DFT results

compound & symmetry & method & remark & result \\
\hline
tetragonal Ba₂HfS₄ & I4/mmm & r²SCAN & or more & effective electron mass mn* in the direction of largest mass 50 m_0 \\
Ruddlesden–Popper Li₂SrTa₂O₇ & I4/mmm & a calculation of effective masses (r2SCAN on HSE06's structure, without spin-orbit coupling) & or more & effective electron mass mn* in the direction of largest mass 50 m_0 \\
Tl2Ti4O9 & C2/m & r²SCAN & or more & effective electron mass mn* in the direction of largest mass 50 m_0 \\
Cs2GeI4 & Cmcm & PBE & or more & effective electron mass mn* in the direction of largest mass 50 m_0; maximum eigenvalue of the hole effective-mass tensor 50 m_0 \\
orthorhombic CaSnI₄ & Pmma & r²SCAN & or more & effective electron mass mn* in the direction of largest mass 50 m_0 \\
tetragonal ordered PbHf₀.₅Ti₀.₅O₃ & P4mm & r²SCAN & or more & effective electron mass mn* in the direction of largest mass 50 m_0 \\
HfZrSeS5 & Pm & r2SCAN+rVV10 & or more & effective electron mass mn* in the direction of largest mass 50 m_0; maximum eigenvalue of the hole effective-mass tensor 50 m_0 \\
LiBiO2 & Ibam & r2SCAN+D4 & or more & effective electron mass mn* in the direction of largest mass 50 m_0 \\
Li2SrNb2O7 & I4/mmm & a calculation of effective masses (r2SCAN on HSE06's structure, without spin-orbit coupling) & or more & effective electron mass mn* in the direction of largest mass 50 m_0 \\
tetragonal perovskite TiSnO₃ & - & r2SCAN+rVV10 & or more & effective electron mass mn* in the direction of largest mass 50 m_0 \\
CsV2SbO8 & P21/c & r²SCAN & or more & effective electron mass mn* in the direction of largest mass 50 m_0; maximum eigenvalue of the hole effective-mass tensor 50 m_0 \\
FeOCl-type TiNBr & - & a calculation of effective masses (r2SCAN on HSE06+D3's structure, without spin-orbit coupling) & or more & effective electron mass mn* in the direction of largest mass 50 m_0; maximum eigenvalue of the hole effective-mass tensor 50 m_0 \\
tetragonal KSn₂Br₅ & I4/mcm & r²SCAN & or more & effective electron mass mn* in the direction of largest mass 50 m_0 \\
monoclinic AgNO₃·H₂O & C2 & r²SCAN & or more & effective electron mass mn* in the direction of largest mass 50 m_0; maximum eigenvalue of the hole effective-mass tensor 50 m_0 \\
orthorhombic BiI₂Br & Immm & r2SCAN+D4 & or more & effective electron mass mn* in the direction of largest mass 50 m_0 \\
orthorhombic Tl₂BaBr₄ & Pmmn & r2SCAN+rVV10 & or more & effective electron mass mn* in the direction of largest mass 50 m_0; maximum eigenvalue of the hole effective-mass tensor 50 m_0 \\